DFT results

We ran r2SCAN on an O atom (bonded to 1 In, 1 Ga and 1 Zn at 1.83 to 2.05 Å) (the lower in coupling of 2 such) in amorphous InGaZnO4 of low density (5.24 g/cm³) (defect-free, quenched sample 7) (remark: such values missed their lab check; a learned potential made the glass) and found that its quadrupole coupling C_Q of ¹⁷O is -5.37 MHz and its field-gradient asymmetry η is 0.83.